Compound & Symmetry & Method & Remark & Result \\
\hline
FeMnBaP2 & I-4m2, tetragonal & DFT-r2SCAN & doubtful: the cells may be in different spin or electronic states, so their differences needn't come from the stated change & cell volume per atom 20 Å³ per atom \\
PbSnCu4Te6 & Cm, monoclinic & DFT-HSE06 & - & cell volume per atom 29 Å³ per atom \\
Al2GaP3 & Immm, orthorhombic & SG4 & - & formation enthalpy -0.3 eV atom⁻¹ \\
Bi3SbS4F4 & Pm & PBEsol+D3(BJ) & - & theoretical energy band gap 1.6 eV \\